Task: estimate the r2SCAN+D3(BJ) result for Au8Cu (space group I4/mmm).
Answer: computed energy gap 0.00 eV

Task: estimate the optB88-vdW result for TiCuAl (space group I4mm).
Answer: N(E) within ~0.4 eV of E_F 0.701 states/eV per atom

Q: What does DFT-LDA give for a two-dimensional (2D) nanosheet of ordered GaSe0.75S0.25 (space group C2/m) (1L nanosheet)?
A: The effective mass of electrons is 0.18 m_e.

Task: estimate the DFT (PBEsol) result for the (100) surface plane of LaIrRhSb2 (space group P4/nmm) (film thickness 9.1 Å).
Answer: work function Φ 4.12 eV

Q: What does r2SCAN meta-GGA give for the (100) surface plane of V7Pt (space group I4/mmm) (film thickness 10.5 Å)?
A: The mean NN distance is 2.510 Å, the geometric slab thickness excluding atomic radii is 8.461 Å and the minimum atomic pair distance r_min is 2.436 Å.

Task: estimate the r2SCAN meta-GGA result for Na3YCl6 (space group R-3) (remark: doubtful).
Answer: hole eff. mass (directional harmonic avg.) 3.172 m_e

Task: estimate the PET-OMAD-S (machine-learned potential) result for the point defect V_Si^0 (next to 1 Ge and 3 Sn) in Sn3Ge4Si5 (space group Cm) (relative to the pure elements, supercell of 24 atoms).
Answer: formation energy E_f 1.12 eV

Q: What does HSE06 hybrid DFT give for the point defect Ba_La (next to 10 Ge and 2 Pt) in La2PtGe3 (space group Pmm2) (1/8 substitution)?
A: The ΔE_sub is 1.21 eV.

Q: What does PET-OMat-S (machine-learned potential) give for the point defect Cu_Fe in D019 Fe3Ga (space group P63/mmc) (1/18 substitution)?
A: The ΔE_sub is 0.38 eV.

Q: What does MACE-MPA-0 (machine-learned potential) give for Sr2CoPtO6 (space group I4/m) (remark: doubtful: it relaxed to a cell whose proportions differ from the given one's by over 8%; without LO-TO splitting)?
A: The ω_max(Γ) is 474 1/cm.

Q: What does r2SCAN meta-GGA give for the (10-10) surface plane of URuGa (space group P-62m) (film thickness 5.8 Å)?
A: The work function Φ is 3.10 eV.

Q: What does r2SCAN+rVV10 give for the (10-10) surface of NaGeP (space group P63mc) (12.5 Å film)?
A: The computed E_g (direct) is 0.957 eV.

Task: estimate the r2SCAN meta-GGA result for Pb2CdSe2Te (space group Immm).
Answer: lattice parameter a 4.340 Å, b lattice parameter 6.145 Å and c-axis lattice parameter 13.00 Å

Q: What does DFT-LDA give for LaIrPd (space group Imma)?
A: The N(E) within ~0.4 eV of E_F is 0.687 states/eV per atom.

Task: estimate the vdW-DF-C09 result for the (001) surface plane of BaAgInP2 (space group C2/m) (film thickness 9.1 Å).
Answer: computed E_g (direct) 0.518 eV

Task: estimate the r2SCAN+rVV10 result for the (101) surface plane of TiNiSi2 (space group P4/nmm) (film thickness 9.8 Å).
Answer: work function Φ 4.95 eV

Q: What does vdW-DF-cx give for a (111)-cut slab of Pd6Zn2B (film thickness ~9 Å, plane indexed on the ordered lattice, Ni replacing the outermost Pd atoms) (remark: doubtful)?
A: The N(E) within ~0.2 eV of E_F is 0.763 states/eV per atom.

Q: What does DFT (PBEsol) give for BaCu2Al3 (space group P6/mmm)?
A: The N(E) within ~0.4 eV of E_F is 0.384 states/eV per atom.

Experimentally, bulk InP (zincblende, F-43m) has a band gap of 1.34 eV (300 K, direct).
Q: What does HSE12s give for the (110) surface plane of InP (indium monophosphide) (film thickness 6.2 Å)?
A: The computed E_g (direct) is 1.662 eV.

Q: What does AM05 give for the point defect V_Ag^0 in Sc4AuAg2In (space group R-3m) (32-atom simulation cell)?
A: The N(E) within ~0.4 eV of E_F is 0.957 states/eV per atom.

Q: What does PBEsol+DMFT give for Ti5C3Si2 (space group C2/m)?
A: The largest long-lived d-shell local moment in the paramagnetic state is 0.077 μ_B, the max. instantaneous d moment is 1.560 μ_B and the QP mass enhancement is 1.093.

Task: estimate the r2SCAN meta-GGA result for UPt (space group R-3m).
Answer: N(E) within ~0.2 eV of E_F 1.387 states/eV per atom, Fermi-surface average of v_F 3.376 10⁵ m/s, spin polarisation of the electronic states near the Fermi level 16.97 % and max. atomic spin moment m_s 1.618 μ_B

Task: estimate the mBEEF result for Pb substituting for In (site 1 of 5) in In5Ga2P2As5 (space group Cm) (1 in 20) (remark: doubtful).
Answer: total spin magnetic moment of the cell 0.333 μ_B and max. atomic spin moment m_s 0.040 μ_B

Q: What does HSE06 hybrid DFT give for the (010) surface plane of In3Se2S2 (space group C2/m) (film thickness 9.6 Å)?
A: The computed energy gap is 0.00 eV.

Task: estimate the r2SCAN+SOC result for the (11-20) surface plane of La2YSc (space group R3m) (film thickness 3.5 Å) (remark: doubtful: it includes the strain energy of another functional's geometry).
Answer: γ_surf 1.01 J m-2

Task: estimate the DFT (PBEsol) result for the point defect Pb_Ag in Cs2AgNbS4 (space group P-1) (1/4 substitution).
Answer: total spin magnetic moment of the cell 1 μ_B and max. atomic spin moment m_s 0.192 μ_B

Task: estimate the MGGAC result for the (010) surface of Ga2AlAsSe3 (space group Cm) (9.7 Å film) (remark: doubtful: the cell's symmetry or starting geometry may have kept it from a lower structure).
Answer: E_vac − E_VBM 5.83 eV

Q: What does DFT (PBEsol) give for the (11-20) surface plane of CaHfO3 (calcium hafnium oxide) (space group R-3) (film thickness 5.5 Å)?
A: The γ_surf is 1.23 J m-2.

Task: estimate the HSE06 hybrid DFT result for the (010) surface plane of TlCNS (space group Pbcm) (film thickness 16.7 Å).
Answer: E_vac − E_VBM 6.13 eV

Q: What does r2SCAN meta-GGA give for a (10-11)-cut slab of Mn3Sn2 (~9 Å thick, outermost Sn replaced by Si) (remark: doubtful: the result may owe much to the strain of another method's geometry)?
A: The work function Φ is 4.42 eV.

Q: What does MACE-MPA-0 (machine-learned potential) give for CaScMg4Cu4 (space group P-1)?
A: The formation energy per atom is -0.07 eV atom⁻¹.

Task: estimate the HSE06 hybrid DFT result for Au8Ag3Ga2 (space group Cmmm).
Answer: N(E) within ~0.4 eV of E_F 0.260 states/eV per atom